DFT results

Zn4PbS4Te (space group R3m), on the lattice of CdZn4S4Te
functional: GGA-PBEsol
lowest optical phonon at the zone centre (negative if imaginary): -35.75 cm⁻¹